We ran r²SCAN on tetragonal Zr₂Co₂Sn intermetallic (No. 127) and found that its magnetization M is 0.00 μB/atom. We ran r²SCAN on tetragonal tantalum iron boride TaFe₂B₂ (No. 139) and found that its magnetization M is 0.86 μB/atom. When PaPuSe4 (P4/mmm) is calculated with r²SCAN+rVV10, the magnetization M is 0.83 μB/atom. When monoclinic rubidium thallium plutonium oxide Rb₂Tl₃PuO₆ (No. 12) is calculated with r²SCAN+U, the magnetization M is 0.00 μB/atom. When cubic rubidium plutonium bromide Rb₂PuBr₆ (No. 225) is calculated with r²SCAN+U, the magnetization M is 0.00 μB/atom. When CuV2Se2S2 (F-43m) is calculated with r²SCAN, the magnetization M is 0.44 μB/atom. We ran r²SCAN on Fr2Rh3O4 (Fmmm) and found that its magnetization M is 0.00 μB/atom. When trigonal potassium sodium rhenium chloride KNaReCl₆ (No. 163) is calculated with r²SCAN+rVV10, the magnetization M is 0.00 μB/atom. When CdRhPuO6 (P-31c) is calculated with r²SCAN+U, the magnetization M is 0.00 μB/atom. When monoclinic cerium neptunium zirconium nitride Ce₃NpZr₂N₆ (No. 12) is calculated with r²SCAN, the magnetization M is 0.00 μB/atom. When Mn3B7O13Cl (F-43c) is calculated with r²SCAN+U, the magnetization M is 0.00 μB/atom. We ran r²SCAN on trigonal TaMgTeO₆ (No. 163) and found that its magnetization M is 0.11 μB/atom.